First-principles data

crystal & symmetry & system & functional & remark & result \\
\hline
α-quartz silicon(IV) oxide & P3$_{2}$21 & defect pair of P incorporated on the Si sublattice and an O vacancy defect, charge -1, C1 symmetry, local vibrational mode: the 2nd highest of 2, mostly of atoms other than the defect's P, in a phonon gap & PBEsol at r²SCAN's lattice & its lab check passed, but had no case like this; may lie within the host's longitudinal optical band & harm. freq. 891 cm^-1 \\
otherwise H-terminated Si(110) & - & band of the bend of SiH bonded to three Si (4 modes per cell) at the reacting site after the step SiH2Cl2(g) → SiH2Cl* + Cl* (at two bonded surface atoms (bare Ge and bare Ge)), 1.3 nm² cell & r²SCAN+rVV10 & the product may have lower forms & intensity-weighted ⟨ν̃_harm⟩ 623 cm^-1; harmonic wavenumber after deuteration (H → D) 465 cm^-1 \\
otherwise H-terminated Ge(110) & - & band of the antisymmetric Si-Cl stretch of Cl bonded to Si (one mode per cell) at the reacting site after the step SiH2Cl2(g) → SiHCl2* + H* (at two bonded surface atoms (bare Ge and bare Ge)), 1.4 nm² cell & GGA-PBEsol & the product may have lower forms & harm. freq. 546 cm^-1 \\
(0001)-oriented β-Si$_{3}$N$_{4}$ with 6.0 NH$_{2}$ and 6.0 NH surface species per nm² & - & band of the Si-N stretch of NH2 bonded to Si (mixed with the motion of the slab's own bonds; bend of NH bonded to two Si; one mode per cell) at the reacting site after the step N-HfCl3* + NH3 → N-HfCl2(NH2)* + HCl (earlier: HfCl4 binds at N-H and loses Cl as HCl), 1.5 nm² cell & rev-vdW-DF2 & such values missed their lab check in r2SCAN+rVV10; the product may have lower forms & harm. freq. 785 cm^-1 \\